First-principles data

Cs1 F6 Fe1 Ga1(112̄0) slab (No. 149), film thickness 8.1 Å by HISS => largest single-site spin moment (m_max) 3.628 μ_B
ordered Ba₀.₅Sr₀.₅F (No. 166) by HISS+SOC => DOS within ~0.2 eV of EF 0.186 states/eV per atom, mean Fermi speed 3.154 10⁵ m/s
ordered Ge₀.₆Si₀.₄ (No. 141), neutral vacancy on the germanium sublattice (VGe) (next to 4 Ge), 30-atom simulation cell by DFT-r2SCAN => average outward displacement of the defect's nearest neighbors -0.197 Å, largest displacement magnitude among host-lattice atoms 0.201 Å
Co3 Ni8(100) slab (No. 12), film thickness 7.5 Å by LDA (VWN) => net spin moment 1.0 μ_B/atom
Ba1 Ge2 La1 Ru2 (No. 99) by OFR2 => DOS within ~0.4 eV of EF 0.649 states/eV per atom
wurtzite MnTe (P63mc), (11-20) surface, 6.6 Å film by optB86b-vdW (remark: not the ground state; doubtful: it includes the strain energy of another functional's geometry) => surface energy σ 0.5 J/m²
fcc Ag by AM05 (remark: doubtful) => DOS within ~0.4 eV of EF 0.291 states/eV per atom
Cu1 Ni1(101̄0) slab (No. 194), film thickness 8.6 Å by DFT-PBEsol => average nearest-neighbor distance 2.425 Å, slab thickness between the outermost nuclei 7.354 Å, separation of the closest pair of atoms 2.353 Å
GaAl4As4Sb (I-4m2), (100) surface, 8.2 Å film by r2SCAN+rVV10 => electron affinity (EA) 4.2 eV
ordered Ru₂Si₀.₂₅Ge₀.₇₅ (No. 6) by DFT-PBEsol => DOS within ~0.4 eV of EF 0.848 states/eV per atom, ΔE_mix vs. Pnma Ru₂Si and Pnma Ru₂Ge 3.644 meV atom⁻¹
NiAs-type MgTe (P63/mmc), (11-20) surface, 6.3 Å film by DFT (LDA) => electron affinity (EA) 4.7 eV
Mn1 O8 V3 (No. 5), neutral vacancy on the vanadium sublattice (v_V) (site 2 of 2), 24-atom simulation cell by DFT-PBEsol (remark: not the ground state) => average outward displacement of the defect's nearest neighbors 0.460 Å, largest displacement magnitude among host-lattice atoms 0.786 Å